GGA-PBEsol gives RaMgAsH in No. 156 an orientationally averaged effective hole mass (harmonic average) of 0.626 mₑ, a Hill shear modulus of 26.35 GPa, an isotropic Young's modulus in the Voigt–Reuss–Hill (VRH) scheme of 64.88 GPa, an elastic stiffness constant C11 of 93.76 GPa and an elastic stiffness constant C12 of 36.03 GPa. WC predicts that LaBiInS4Cl in No. 8 (remark: doubtful) has an orientationally averaged effective hole mass (harmonic average) of 1.326 mₑ.